Computed values

We ran HSE06 ΔSCF on r²SCAN geometries on boron incorporated on the aluminum sublattice neighboring calcium incorporated on the aluminum sublattice in wurtzite AlN (charge -1, atom: Ca with 5 N at 2.20 to 2.77 Å, part of the defect) (remark: such values missed their lab check, which had only other elements) and found that its Ca 2p XPS chemical shift vs. Ca on the Al site (q = -1) is 0.25 eV.

We ran r²SCAN ΔSCF on Ca on Ga's site next to interstitial Be in wurtzite GaN in P63mc (charge +1, atom: Ca with 4 N at 2.22 to 2.29 Å, part of the defect) (remark: such values missed their lab check, which had only other elements) and found that its Ca 2p XPS chemical shift vs. Ca on the Ga site (q = -1) is 1.11 eV, its Ca 2p initial-state CLS vs. Ca_Ga (q = -1) is 1.09 eV and its Ca 2p XPS shift due to final-state effects (referenced to calcium substituting for gallium in the -1 charge state) is 0.02 eV.

We ran r²SCAN ΔSCF on Ca on Al's site next to a vacancy of O in α-Al2O3 in R-3c (charge -1, atom: Ca with 5 O at 2.10 to 2.43 Å, part of the defect) (remark: such values missed their lab check, which had only other elements) and found that its Ca 2p XPS chemical shift vs. Ca on the Al site (q = -1) is -0.03 eV, its Ca 2p initial-state CLS vs. Ca_Al (q = -1) is 0.47 eV and its Ca 2p XPS shift due to final-state effects (referenced to calcium substituting for aluminum in the -1 charge state) is -0.50 eV.